Simulation summary

According to r2SCAN+rVV10, I4/mmm Sr2TiO4(001) on Fm-3m BaTe(100) has a work of separation of 0.46 J/m², a shortest distance across of 2.64 Å and an interface dipole of -1.01 eV.
At the HSE06 with spin–orbit coupling level, Zn0.5625Cd0.4375S0.75Te0.25/Ge on GaAs(110) (remark: this method failed a lab check: barrier for electrons) shows an electron barrier from the first layer into the second of 0.167 eV.
According to a dielectric-dependent hybrid with spin–orbit coupling, the β-Al0.25In0.25Ga1.5O3–β-AlGaO3 heterointerface, pseudomorphic on β-Ga2O3(010) (remark: this method failed a lab check: barrier for holes) has a hole barrier from the first layer into the second of -0.003 eV.
At the r²SCAN level, the interface between largely disordered Ir3Lu and amorphous ZrO2 (remark: a learned potential made the glass) shows a work function of the parted electrode of 3.544 eV and a unrelaxed work of separation of 4.163 J/m².
At the r2SCAN+rVV10 level, a monoclinic SrGeO3(10-1)/monoclinic NdCuS2(001) junction shows a work of separation of 0.98 J/m², a shortest distance across of 2.33 Å and an interface dipole of -0.80 eV.
According to r2SCAN+rVV10, In(101) on VC(110) (rock salt structure) has a spacing of 2.03 Å.
According to HSE06, SiO2/Si(111):Ga_Si, interface site, abrupt model (1.95×10¹⁴ atoms/cm²) (remark: a nearly equal site gives another shift; includes band bending; an idealized interface; this method failed its lab check) has a potential step from the dopant (rise of SiO2's bands against Si's) of 0.14 eV.
According to r2SCAN+rVV10, Pnma Sb2S3(100) on Pnma MoO3(100) has a work of separation of 0.20 J/m², a shortest distance across of 3.00 Å and an interface dipole of -0.92 eV.